Simulation summary

With PBE0-D3(BJ)//ωB97X-D3(BJ), we obtain for the gas-phase dissociative ionization e⁻ + RhCp(C2H4)(CO) → RhCp(C2H4) + CO⁺ + 2 e⁻ (remark: not checked against measurements) a thermochemical onset at 0 K of 16.21 eV.

With rev-vdW-DF2//r2SCAN+rVV10, we obtain for the reaction Hf* + F* + CH3OH(g) → Hf(OCH3)* + HF(g) at a top Hf atom (originally bonded to already come out onto the surface, 6.3 Å from its site, and has 6 F) on fluorinated m-HfO2(-111), F areal density 18.3 × 10¹⁴ cm⁻² (in a rebuilt form of the surface, 1.31 nm² cell) (remark: not checked against measurements; includes a rearrangement of the surface; the surface has many rebuilt forms, and lower ones may exist; the surface is metastable, as it has a lower form) a reaction energy of the ligand's uptake of 0.25 eV.

With r2SCAN+rVV10, we obtain for Cu4 cluster adsorbed on clean MgO(100) (unreacted with the surface) (remark: this method missed its lab check; the flat form isn't level) an energy of the heaped or upright form less the flat-lying form of -0.14 eV.

With r²SCAN, we obtain for He bound to the Ni vacancy in nickel monosilicide (Pnma, no. 62) (He next to 6 Si and 4 Ni) (remark: not checked against measurements) a binding energy E_b between the vacancy and the He interstitial (zero-point vibrations omitted, positive if binding is favourable) of 1.76 eV and a binding energy E_b between the vacancy and the He interstitial (zero-point vibrations included, positive if binding is favourable) of 1.78 eV.